{"compound": "(100) monoclinic TiVS₃ surface", "space_group": "P2₁/m", "system": "11.4 Å thick film", "method": "r²SCAN", "remark": "doubtful", "mean distance to the nearest neighbour [Å]": 2.347, "distance between the film's outermost nuclei [Å]": 11.60, "shortest distance between two atoms [Å]": 2.233}
{"compound": "CsInF3", "space_group": "R-3", "system": "Cl substituting for F, 1 in 18", "method": "optB88-vdW", "calculated widest gap near the Fermi level [eV]": 2.904, "calculated gap between filled and empty levels [eV]": 2.904}